DFT results

crystal & case & theory & remark & total cross section for ionization by electron impact at 50 eV [Å²] & total cross section for ionization by electron impact at 70 eV [Å²] & total cross section for ionization by electron impact at 100 eV [Å²] & total cross section for ionization by electron impact at 200 eV [Å²] & total cross section for ionization by electron impact at 500 eV [Å²] & total cross section for ionization by electron impact at 1000 eV [Å²] \\
\hline
gaseous Mo(CO)3(NH3) & name: amminetricarbonylmolybdenum & binary-encounter-Bethe (BEB) theory on Hartree-Fock orbitals with an ωB97M-V threshold & not checked against measurements; Hartree-Fock's electronic state may differ from DFT's & 16.2 & 17.5 & 17.4 & 14.3 & 8.71 & 5.36 \\
gaseous HfH2 & name: hafnium dihydride & binary-encounter-Bethe (BEB) theory on Hartree-Fock orbitals with an ωB97M-V threshold & not checked against measurements; Hartree-Fock's electronic state may differ from DFT's; spin-contaminated & 7.00 & 6.79 & 6.19 & 4.54 & 2.53 & 1.51 \\
gaseous Ni(CO)2(NCMe) & name: (acetonitrile)dicarbonylnickel & binary-encounter-Bethe (BEB) theory on Hartree-Fock orbitals with an ωB97M-V threshold & not checked against measurements; its ionization threshold is unsure; Hartree-Fock's electronic state may differ from DFT's & 12.2 & 13.9 & 14.4 & 12.8 & 8.34 & 5.31 \\
gaseous LiMe & name: methyllithium & binary-encounter-Bethe (BEB) theory on Hartree-Fock orbitals with an ωB97M-V threshold & not checked against measurements & 6.29 & 6.20 & 5.71 & 4.22 & 2.35 & 1.40 \\
gaseous TiCp(NH2)2 & name: diamido(cyclopentadienyl)titanium & binary-encounter-Bethe (BEB) theory on Hartree-Fock orbitals with an ωB97M-V threshold & not checked against measurements; Hartree-Fock's electronic state may differ from DFT's & 20.3 & 21.2 & 20.5 & 16.2 & 9.53 & 5.78 \\
gaseous IrCp(NMe3) & name: (cyclopentadienyl)(trimethylamine)iridium & binary-encounter-Bethe (BEB) theory on Hartree-Fock orbitals with an ωB97M-V threshold & not checked against measurements; Hartree-Fock's electronic state may differ from DFT's & 28.5 & 29.8 & 28.8 & 22.7 & 13.3 & 8.06 \\
gaseous Fe(C4H6)(CO)2 & name: (butadiene)dicarbonyliron & binary-encounter-Bethe (BEB) theory on Hartree-Fock orbitals with an ωB97M-V threshold & not checked against measurements; Hartree-Fock's electronic state may differ from DFT's; a ground state's spin is unsure & 14.9 & 16.4 & 16.6 & 14.1 & 8.79 & 5.47 \\
gaseous Ni(CO)3(NCMe) & name: (acetonitrile)tricarbonylnickel & binary-encounter-Bethe (BEB) theory on Hartree-Fock orbitals with an ωB97M-V threshold & not checked against measurements; its ionization threshold is unsure; Hartree-Fock's electronic state may differ from DFT's & 14.5 & 16.5 & 17.2 & 15.3 & 9.95 & 6.33 \\
gaseous Mg(allyl)2 & name: bis(allyl)magnesium & binary-encounter-Bethe (BEB) theory on Hartree-Fock orbitals with an ωB97M-V threshold & not checked against measurements & 17.4 & 18.0 & 17.1 & 13.2 & 7.59 & 4.56 \\
gaseous Zn(NEt2)2 & name: bis(diethylamido)zinc & binary-encounter-Bethe (BEB) theory on Hartree-Fock orbitals with an ωB97M-V threshold & not checked against measurements & 26.9 & 28.7 & 28.2 & 22.9 & 13.8 & 8.48 \\
gaseous Mo(NtBu)2(NMe2)2 & name: bis(tert-butylimido)bis(dimethylamido)molybdenum & binary-encounter-Bethe (BEB) theory on Hartree-Fock orbitals with an ωB97M-V threshold & not checked against measurements; Hartree-Fock's electronic state may differ from DFT's & 41.8 & 44.7 & 43.8 & 35.0 & 20.6 & 12.5 \\
gaseous W(PF3)2 & name: bis(trifluorophosphine)tungsten & binary-encounter-Bethe (BEB) theory on Hartree-Fock orbitals with an ωB97M-V threshold & not checked against measurements; Hartree-Fock's electronic state may differ from DFT's & 14.0 & 15.6 & 16.0 & 13.9 & 8.82 & 5.54 \\
gaseous La(NH2)2 & name: diamidolanthanum & binary-encounter-Bethe (BEB) theory on Hartree-Fock orbitals with an ωB97M-V threshold & not checked against measurements; Hartree-Fock's electronic state may differ from DFT's & 11.9 & 12.0 & 11.3 & 8.61 & 4.94 & 2.97 \\
gaseous Sn(allyl)2 & name: bis(allyl)tin & binary-encounter-Bethe (BEB) theory on Hartree-Fock orbitals with an ωB97M-V threshold & not checked against measurements & 18.9 & 19.4 & 18.4 & 14.1 & 8.07 & 4.84 \\
gaseous Nb(NtBu)H & name: (tert-butylimido)hydridoniobium & binary-encounter-Bethe (BEB) theory on Hartree-Fock orbitals with an ωB97M-V threshold & not checked against measurements; Hartree-Fock's electronic state may differ from DFT's & 18.0 & 18.8 & 18.1 & 14.2 & 8.27 & 5.00 \\
gaseous 1,4-C6H4(NH2)2 & name: 1,4-diaminobenzene & binary-encounter-Bethe (BEB) theory on Hartree-Fock orbitals with an ωB97M-V threshold & not checked against measurements & 16.4 & 17.4 & 17.0 & 13.6 & 8.00 & 4.86 \\
gaseous aniline & - & binary-encounter-Bethe (BEB) theory on Hartree-Fock orbitals with an ωB97M-V threshold & not checked against measurements & 14.2 & 15.1 & 14.7 & 11.7 & 6.88 & 4.17 \\
gaseous Sc(OH) & name: hydroxoscandium & binary-encounter-Bethe (BEB) theory on Hartree-Fock orbitals with an ωB97M-V threshold & not checked against measurements; its ionization threshold is unsure; Hartree-Fock's electronic state may differ from DFT's; spin-contaminated & 7.21 & 7.05 & 6.55 & 5.01 & 2.91 & 1.77 \\
gaseous OsMe4 & name: tetramethylosmium & binary-encounter-Bethe (BEB) theory on Hartree-Fock orbitals with an ωB97M-V threshold & not checked against measurements; Hartree-Fock's electronic state may differ from DFT's & 18.7 & 19.5 & 18.8 & 14.7 & 8.57 & 5.17 \\
gaseous Mo(dmae) & name: (2-dimethylaminoethoxo)molybdenum & binary-encounter-Bethe (BEB) theory on Hartree-Fock orbitals with an ωB97M-V threshold & not checked against measurements; Hartree-Fock's electronic state may differ from DFT's & 18.2 & 19.2 & 18.8 & 15.1 & 8.97 & 5.47 \\
gaseous TaCl3(OtBu) & name: (tert-butoxo)trichlorotantalum & binary-encounter-Bethe (BEB) theory on Hartree-Fock orbitals with an ωB97M-V threshold & not checked against measurements; Hartree-Fock's electronic state may differ from DFT's & 22.4 & 24.0 & 23.5 & 18.8 & 11.1 & 6.72 \\
gaseous Sn(iPr)(NMe2)3 & name: tris(dimethylamido)(isopropyl)tin & binary-encounter-Bethe (BEB) theory on Hartree-Fock orbitals with an ωB97M-V threshold & not checked against measurements & 33.4 & 35.5 & 34.5 & 27.2 & 15.9 & 9.61 \\
gaseous Ni(OH)(Me-amd) & name: (N,N'-dimethylacetamidinato)(hydroxo)nickel & binary-encounter-Bethe (BEB) theory on Hartree-Fock orbitals with an ωB97M-V threshold & not checked against measurements; Hartree-Fock's electronic state may differ from DFT's & 16.0 & 17.6 & 17.8 & 15.0 & 9.36 & 5.84 \\
gaseous PdCp(OH) & name: (cyclopentadienyl)(hydroxo)palladium & binary-encounter-Bethe (BEB) theory on Hartree-Fock orbitals with an ωB97M-V threshold & not checked against measurements; Hartree-Fock's electronic state may differ from DFT's; a ground state's spin is unsure & 15.6 & 16.9 & 16.8 & 13.8 & 8.38 & 5.15 \\